PBEsol on HSE06 geometries gives La on Al's site next to a vacancy of O in α-Al2O3 [R-3c] (charge -1, spin 1/2, about C1 symmetry, nucleus: Al with 5 O at 1.87 to 2.06 Å, 2.96 Å from the atom with the most spin) a ²⁷Al nuclear quadrupole coupling constant (NQCC) of -8.57 MHz and a Voronoi atomic spin population ρ of 0.019 electrons. PBEsol on HSE06 geometries gives S on N's site next to Zn on Al's site in wurtzite AlN [P63mc] (charge +1, spin 1/2, about Cs symmetry, nucleus: Al with 4 N at 1.89 Å, 2.87 Å from the atom with the most spin) a ²⁷Al nuclear quadrupole coupling constant (NQCC) of 1.30 MHz and a Voronoi atomic spin population ρ of -0.002 electrons.